Relaxed structures from a DFT study of the etch step (*C)3Si• + XeF2(g) → (*C)3SiF + XeF(g) (the dangling bond taking F from XeF2) on 4H-SiC(0001), with one H on each top Si atom

They can include metastable forms, forms that only their symmetry keeps from distorting, and reference structures, such as a clean host or a free molecule. Many lattices were held, and may come from another functional. Learned potentials proposed many of the starting structures, and made any amorphous part.

A slab (48 C, 2 F, 23 H, 48 Si and 1 Xe atoms, net moment 1 μB), relaxed in r2SCAN+rVV10 with the first 36 atoms held:
122
Lattice="10.6518 0 0 -5.3259 9.2248 0 0 0 27.5" pbc="T T F"
H 0 0 6
H 5.326 0 6
H 2.663 1.537 6
H 7.989 1.537 6
H 0 3.075 6
H 5.326 3.075 6
H -2.663 4.612 6
H 2.663 4.612 6
H 0 6.15 6
H 5.326 6.15 6
H -2.663 7.687 6
H 2.663 7.687 6
C 0 0 7.098
C 5.326 0 7.098
C 2.663 1.537 7.098
C 7.989 1.537 7.098
C 0 3.075 7.098
C 5.326 3.075 7.098
C -2.663 4.612 7.098
C 2.663 4.612 7.098
C 0 6.15 7.098
C 5.326 6.15 7.098
C -2.663 7.687 7.098
C 2.663 7.687 7.098
Si 3.551 0 7.729
Si 8.877 0 7.729
Si 0.888 1.537 7.729
Si 6.214 1.537 7.729
Si -1.775 3.075 7.729
Si 3.551 3.075 7.729
Si 0.888 4.612 7.729
Si 6.213 4.612 7.729
Si -1.775 6.15 7.729
Si 3.551 6.15 7.729
Si -4.438 7.687 7.729
Si 0.888 7.687 7.729
C 3.551 -0.001 9.614
C 0.889 1.536 9.614
C 6.214 1.537 9.614
C -1.775 3.074 9.615
C 3.551 3.074 9.614
C 0.889 4.611 9.614
C 6.214 4.611 9.615
C -1.775 6.149 9.615
C 3.551 6.149 9.614
C -4.438 7.686 9.615
C 0.889 7.686 9.614
C 3.551 9.224 9.614
Si 2.664 1.536 10.244
Si 7.99 1.536 10.244
Si 0.001 3.074 10.243
Si 5.327 3.074 10.244
Si -2.662 4.611 10.245
Si 2.664 4.611 10.244
Si 0.001 6.149 10.243
Si 5.327 6.149 10.244
Si -2.662 7.686 10.244
Si 2.664 7.686 10.244
Si -5.325 9.224 10.244
Si 0.001 9.224 10.244
C 2.664 1.536 12.125
C 7.99 1.536 12.125
C 0.002 3.074 12.125
C 5.327 3.074 12.126
C -2.662 4.611 12.129
C 2.665 4.611 12.125
C 0.002 6.148 12.125
C 5.328 6.148 12.127
C -2.662 7.686 12.126
C 2.665 7.686 12.125
C -5.325 9.223 12.125
C 0.001 9.223 12.124
Si -0.886 1.536 12.761
Si 4.44 1.535 12.76
Si 1.777 3.073 12.76
Si 7.101 3.071 12.76
Si -0.883 4.611 12.76
Si 4.439 4.611 12.762
Si 1.778 6.148 12.76
Si -3.55 6.151 12.761
Si -0.886 7.686 12.761
Si 4.44 7.686 12.761
Si -3.549 9.224 12.761
Si 1.777 9.223 12.76
C -0.885 1.534 14.649
C 4.441 1.536 14.649
C 1.777 3.073 14.649
C 1.777 6.147 14.649
C -3.548 9.222 14.65
C 1.778 9.223 14.649
C 7.105 3.074 14.657
C -0.888 4.609 14.657
C 4.44 4.61 14.653
C -3.547 6.145 14.658
C -0.885 7.686 14.65
C 4.441 7.684 14.651
Si -2.66 4.609 15.227
Si 2.665 1.536 15.269
Si 7.994 1.531 15.274
Si 0.004 3.067 15.274
Si 5.324 3.073 15.274
Si 2.663 4.61 15.271
Si 5.325 6.147 15.275
Si 0.004 6.151 15.271
Si -2.658 7.689 15.273
Si 2.664 7.685 15.27
Si -5.324 9.222 15.271
Si 0.003 9.224 15.27
H -0.001 0.002 16.759
H 5.332 0 16.758
H 2.666 1.538 16.756
H 7.998 1.519 16.761
H 0.016 3.057 16.761
H 5.315 3.067 16.762
F -2.659 4.606 16.837
H 2.659 4.608 16.759
H 0.014 6.154 16.758
H 5.319 6.151 16.764
H -2.653 7.696 16.761
H 2.659 7.686 16.757
Xe -3.254 6.044 19.75
F -3.33 7.461 21.605
